Relaxed structures from a DFT study of CF adsorbed on Si(100)-(2×1), with one OH and one H on each dimer, and every OH on the same side of the row

They can include metastable forms and reference structures, such as a clean host or a free molecule. Learned potentials proposed many of the starting structures, and made any amorphous part.

A slab (CFH24O4Si56, net moment 1 μB), relaxed in r2SCAN+rVV10 with the first 32 atoms held:
86
Lattice="10.8715 0 0 0 10.8715 0 0 0 28" pbc="T T F"
H 0.806 0.806 5.006
H 6.239 0.804 5
H 1.912 1.912 5.006
H 7.35 1.914 5
H 3.524 3.524 5.006
H 8.957 3.522 5
H 4.63 4.63 5.006
H 10.068 4.632 5
H 0.804 6.239 5
H 6.242 6.242 5.006
H 7.348 7.348 5.006
H 1.914 7.35 5
H 3.522 8.957 5
H 8.959 8.959 5.006
H 4.632 10.068 5
H 10.066 10.066 5.006
Si 0 0 5.928
Si 5.436 0 5.928
Si 2.718 2.718 5.928
Si 8.154 2.718 5.928
Si 0 5.436 5.928
Si 5.436 5.436 5.928
Si 2.718 8.154 5.928
Si 8.154 8.154 5.928
Si 4.077 1.359 7.287
Si 9.513 1.359 7.287
Si 1.359 4.077 7.287
Si 6.795 4.077 7.287
Si 4.077 6.795 7.287
Si 9.513 6.795 7.287
Si 1.359 9.513 7.287
Si 6.795 9.513 7.287
Si 8.133 0.023 8.642
Si 5.457 2.697 8.644
Si 10.861 2.736 8.647
Si 8.165 5.418 8.64
Si 2.693 5.461 8.645
Si 0.022 8.133 8.642
Si 5.418 8.164 8.643
Si 2.735 10.861 8.646
Si 4.073 4.077 9.922
Si 6.785 6.781 9.945
Si 9.514 9.514 9.92
Si 1.378 1.378 9.955
Si 6.796 1.359 10.075
Si 9.508 4.078 10.055
Si 1.353 6.796 10.08
Si 4.074 9.506 10.053
Si 8.166 8.141 11.24
Si 0.012 10.864 11.242
Si 2.75 2.741 11.294
Si 5.424 5.403 11.271
Si 5.439 10.845 11.444
Si 8.171 2.719 11.461
Si 10.846 5.434 11.457
Si 2.721 8.164 11.462
Si 9.587 1.284 12.717
Si 4.042 1.387 12.722
Si 1.387 4.026 12.728
Si 6.76 4.138 12.732
Si 4.147 6.745 12.715
Si 9.446 6.862 12.735
Si 6.87 9.436 12.707
Si 1.298 9.58 12.731
Si 2.227 0.503 13.941
Si 5.932 7.664 13.949
Si 10.373 8.658 13.941
Si 8.651 10.363 13.936
Si 0.496 2.205 13.952
Si 2.884 5.275 14.05
Si 7.651 5.949 13.953
Si 5.279 2.886 14.061
C 3.99 3.995 14.841
H 5.993 2.155 15.148
O 1.981 6.051 15.2
H 2.58 0.137 15.346
H 8.015 5.58 15.354
H 10.72 8.312 15.351
O 10.827 2.544 15.489
O 5.402 8.088 15.467
O 8.119 10.734 15.47
H 2.445 6.679 15.762
H 5.951 8.721 15.941
H 8.656 0.492 15.961
H 0.537 3.082 16.035
F 3.498 3.524 16.039

A slab (CFH24O4Si56, net moment 1 μB), relaxed in r2SCAN+rVV10 with the first 32 atoms held:
86
Lattice="10.8715 0 0 0 10.8715 0 0 0 28" pbc="T T F"
H 0.806 0.806 5.006
H 6.239 0.804 5
H 1.912 1.912 5.006
H 7.35 1.914 5
H 3.524 3.524 5.006
H 8.957 3.522 5
H 4.63 4.63 5.006
H 10.068 4.632 5
H 0.804 6.239 5
H 6.242 6.242 5.006
H 7.348 7.348 5.006
H 1.914 7.35 5
H 3.522 8.957 5
H 8.959 8.959 5.006
H 4.632 10.068 5
H 10.066 10.066 5.006
Si 0 0 5.928
Si 5.436 0 5.928
Si 2.718 2.718 5.928
Si 8.154 2.718 5.928
Si 0 5.436 5.928
Si 5.436 5.436 5.928
Si 2.718 8.154 5.928
Si 8.154 8.154 5.928
Si 4.077 1.359 7.287
Si 9.513 1.359 7.287
Si 1.359 4.077 7.287
Si 6.795 4.077 7.287
Si 4.077 6.795 7.287
Si 9.513 6.795 7.287
Si 1.359 9.513 7.287
Si 6.795 9.513 7.287
Si 8.132 0.022 8.646
Si 5.459 2.692 8.643
Si 10.85 2.74 8.644
Si 8.177 5.415 8.643
Si 2.695 5.458 8.642
Si 0.017 8.135 8.645
Si 5.413 8.178 8.644
Si 2.74 10.852 8.643
Si 1.357 1.357 9.923
Si 4.074 4.07 9.916
Si 6.799 6.8 9.921
Si 9.507 9.513 9.931
Si 6.796 1.356 10.083
Si 9.514 4.077 10.079
Si 1.357 6.796 10.074
Si 4.08 9.519 10.078
Si 2.724 2.709 11.244
Si 5.454 5.414 11.224
Si 0.01 10.861 11.246
Si 8.153 8.148 11.258
Si 8.164 2.711 11.475
Si 0.004 5.437 11.475
Si 2.713 8.162 11.463
Si 5.441 10.867 11.488
Si 9.589 1.281 12.724
Si 4.005 1.419 12.735
Si 1.407 3.982 12.723
Si 6.738 4.137 12.724
Si 4.156 6.728 12.678
Si 9.451 6.861 12.735
Si 1.299 9.581 12.737
Si 6.859 9.435 12.755
Si 3.254 4.895 13.838
Si 4.952 3.204 13.944
Si 7.66 5.928 13.941
Si 5.924 7.615 13.946
Si 10.374 8.657 13.945
Si 2.216 0.503 13.955
Si 0.488 2.2 13.981
Si 8.658 10.37 13.959
H 2.596 0.123 15.349
H 8.013 5.56 15.345
H 10.742 8.286 15.346
H 5.303 2.883 15.357
O 2.791 5.454 15.444
O 10.85 2.595 15.496
O 5.314 7.903 15.474
O 8.163 10.78 15.492
H 3.439 6 15.926
H 8.713 0.55 15.954
H 0.662 3.132 15.963
H 5.849 8.446 16.06
C 2.388 4.066 16.241
F 3.326 4.051 17.193

A slab (CFH24O4Si56, net moment 1 μB), relaxed in r2SCAN+rVV10 with the first 32 atoms held:
86
Lattice="10.8715 0 0 0 10.8715 0 0 0 28" pbc="T T F"
H 0.806 0.806 5.006
H 6.239 0.804 5
H 1.912 1.912 5.006
H 7.35 1.914 5
H 3.524 3.524 5.006
H 8.957 3.522 5
H 4.63 4.63 5.006
H 10.068 4.632 5
H 0.804 6.239 5
H 6.242 6.242 5.006
H 7.348 7.348 5.006
H 1.914 7.35 5
H 3.522 8.957 5
H 8.959 8.959 5.006
H 4.632 10.068 5
H 10.066 10.066 5.006
Si 0 0 5.928
Si 5.436 0 5.928
Si 2.718 2.718 5.928
Si 8.154 2.718 5.928
Si 0 5.436 5.928
Si 5.436 5.436 5.928
Si 2.718 8.154 5.928
Si 8.154 8.154 5.928
Si 4.077 1.359 7.287
Si 9.513 1.359 7.287
Si 1.359 4.077 7.287
Si 6.795 4.077 7.287
Si 4.077 6.795 7.287
Si 9.513 6.795 7.287
Si 1.359 9.513 7.287
Si 6.795 9.513 7.287
Si 8.132 0.022 8.642
Si 5.456 2.697 8.644
Si 10.862 2.736 8.645
Si 8.165 5.418 8.644
Si 2.693 5.461 8.645
Si 0.021 8.132 8.641
Si 5.418 8.164 8.646
Si 2.736 10.861 8.644
Si 4.074 4.079 9.922
Si 9.511 9.51 9.92
Si 1.374 1.373 9.951
Si 6.779 6.776 9.951
Si 6.797 1.36 10.074
Si 9.517 4.08 10.053
Si 1.356 6.799 10.079
Si 4.076 9.513 10.054
Si 8.161 8.14 11.242
Si 0.011 10.859 11.24
Si 2.748 2.737 11.284
Si 5.418 5.399 11.285
Si 8.179 2.719 11.449
Si 10.854 5.437 11.461
Si 2.722 8.171 11.458
Si 5.439 10.852 11.452
Si 9.582 1.278 12.708
Si 4.028 1.392 12.727
Si 1.393 4.014 12.725
Si 6.767 4.122 12.729
Si 4.128 6.746 12.722
Si 9.442 6.859 12.736
Si 6.863 9.431 12.712
Si 1.295 9.579 12.731
Si 2.215 0.504 13.944
Si 0.483 2.204 13.947
Si 10.37 8.656 13.94
Si 8.647 10.361 13.935
Si 7.646 5.94 13.951
Si 5.923 7.654 13.95
Si 5.277 2.873 14.064
Si 2.881 5.252 14.06
C 4.102 4.087 14.862
H 6.002 2.15 15.148
O 1.987 6.013 15.227
H 2.575 0.141 15.348
H 8.013 5.577 15.353
H 10.718 8.311 15.351
O 10.799 2.561 15.475
O 5.395 8.071 15.47
O 8.124 10.742 15.469
H 2.462 6.624 15.799
H 8.658 0.511 15.951
H 0.431 3.205 15.98
H 5.956 8.68 15.961
F 4.26 4.274 16.209

A slab (CFH24O4Si56, net moment 1 μB), relaxed in r2SCAN+rVV10 with the first 32 atoms held:
86
Lattice="10.8715 0 0 0 10.8715 0 0 0 28" pbc="T T F"
H 0.806 0.806 5.006
H 6.239 0.804 5
H 1.912 1.912 5.006
H 7.35 1.914 5
H 3.524 3.524 5.006
H 8.957 3.522 5
H 4.63 4.63 5.006
H 10.068 4.632 5
H 0.804 6.239 5
H 6.242 6.242 5.006
H 7.348 7.348 5.006
H 1.914 7.35 5
H 3.522 8.957 5
H 8.959 8.959 5.006
H 4.632 10.068 5
H 10.066 10.066 5.006
Si 0 0 5.928
Si 5.436 0 5.928
Si 2.718 2.718 5.928
Si 8.154 2.718 5.928
Si 0 5.436 5.928
Si 5.436 5.436 5.928
Si 2.718 8.154 5.928
Si 8.154 8.154 5.928
Si 4.077 1.359 7.287
Si 9.513 1.359 7.287
Si 1.359 4.077 7.287
Si 6.795 4.077 7.287
Si 4.077 6.795 7.287
Si 9.513 6.795 7.287
Si 1.359 9.513 7.287
Si 6.795 9.513 7.287
Si 2.7 5.448 8.627
Si 0.015 8.139 8.626
Si 5.424 8.172 8.626
Si 2.731 10.86 8.625
Si 8.147 0.022 8.661
Si 5.459 2.715 8.658
Si 10.85 2.725 8.662
Si 8.158 5.413 8.658
Si 1.357 1.317 9.958
Si 4.074 4.112 9.952
Si 1.34 6.777 10.026
Si 6.754 6.792 9.951
Si 4.098 9.538 10.019
Si 9.551 9.51 9.954
Si 6.799 1.368 10.085
Si 9.509 4.077 10.087
Si 2.736 2.696 11.226
Si 8.172 8.129 11.22
Si 5.348 5.516 11.334
Si 2.728 8.154 11.315
Si 0.084 10.779 11.344
Si 5.432 -0.001 11.463
Si 8.153 2.723 11.49
Si 0.008 5.44 11.472
Si 4.01 1.419 12.729
Si 1.446 3.994 12.678
Si 6.695 4.175 12.745
Si 9.445 6.859 12.727
Si 6.867 9.421 12.662
Si 9.601 1.27 12.76
Si 3.93 6.945 13.066
Si 1.529 9.335 13.062
Si 8.61 10.35 13.933
Si 2.228 0.537 13.99
Si 0.514 2.24 13.954
Si 4.934 3.201 13.961
Si 3.188 4.869 14.006
Si 7.658 5.942 13.958
Si 5.994 7.696 14.016
Si 10.318 8.651 13.982
C 2.68 8.092 14.099
H 8.051 5.565 15.348
H 2.644 0.302 15.408
H 5.311 2.813 15.352
F 2.611 8.018 15.445
H 10.548 8.242 15.404
O 7.973 10.662 15.445
O 0.047 2.71 15.477
O 2.599 5.047 15.555
O 5.734 8.235 15.561
H 6.274 8.984 15.837
H 0.625 3.359 15.896
H 2.673 5.922 15.949
H 8.505 0.322 16.045

A slab (CFH24O4Si56, net moment 1 μB), relaxed in r2SCAN+rVV10 with the first 32 atoms held:
86
Lattice="10.8715 0 0 0 10.8715 0 0 0 28" pbc="T T F"
H 0.806 0.806 5.006
H 6.239 0.804 5
H 1.912 1.912 5.006
H 7.35 1.914 5
H 3.524 3.524 5.006
H 8.957 3.522 5
H 4.63 4.63 5.006
H 10.068 4.632 5
H 0.804 6.239 5
H 6.242 6.242 5.006
H 7.348 7.348 5.006
H 1.914 7.35 5
H 3.522 8.957 5
H 8.959 8.959 5.006
H 4.632 10.068 5
H 10.066 10.066 5.006
Si 0 0 5.928
Si 5.436 0 5.928
Si 2.718 2.718 5.928
Si 8.154 2.718 5.928
Si 0 5.436 5.928
Si 5.436 5.436 5.928
Si 2.718 8.154 5.928
Si 8.154 8.154 5.928
Si 4.077 1.359 7.287
Si 9.513 1.359 7.287
Si 1.359 4.077 7.287
Si 6.795 4.077 7.287
Si 4.077 6.795 7.287
Si 9.513 6.795 7.287
Si 1.359 9.513 7.287
Si 6.795 9.513 7.287
Si 8.132 0.022 8.642
Si 5.456 2.697 8.644
Si 10.862 2.736 8.646
Si 8.165 5.418 8.643
Si 2.693 5.461 8.645
Si 0.021 8.133 8.641
Si 5.418 8.164 8.644
Si 2.736 10.861 8.645
Si 4.073 4.079 9.923
Si 6.782 6.779 9.949
Si 9.513 9.512 9.919
Si 1.377 1.376 9.954
Si 6.796 1.36 10.074
Si 9.514 4.08 10.053
Si 1.355 6.798 10.079
Si 4.076 9.511 10.054
Si 8.164 8.141 11.241
Si 0.013 10.861 11.24
Si 2.75 2.739 11.29
Si 5.42 5.401 11.28
Si 5.439 10.85 11.449
Si 8.175 2.719 11.452
Si 10.852 5.436 11.459
Si 2.722 8.168 11.459
Si 9.585 1.281 12.709
Si 4.037 1.392 12.728
Si 1.392 4.022 12.729
Si 6.766 4.129 12.729
Si 4.136 6.747 12.719
Si 9.445 6.861 12.735
Si 6.867 9.435 12.71
Si 1.297 9.581 12.731
Si 2.22 0.506 13.943
Si 0.487 2.206 13.948
Si 5.928 7.659 13.949
Si 10.372 8.659 13.94
Si 8.651 10.364 13.934
Si 7.649 5.945 13.951
Si 5.282 2.882 14.066
Si 2.886 5.262 14.061
C 4.069 4.059 14.866
H 6.002 2.157 15.152
O 1.984 6.023 15.222
H 2.577 0.14 15.348
H 10.72 8.312 15.35
H 8.015 5.579 15.352
O 10.8 2.553 15.478
O 5.401 8.08 15.469
O 8.127 10.745 15.469
H 2.451 6.633 15.801
H 8.659 0.515 15.949
H 0.459 3.157 16.006
H 5.957 8.7 15.951
F 3.941 3.953 16.224
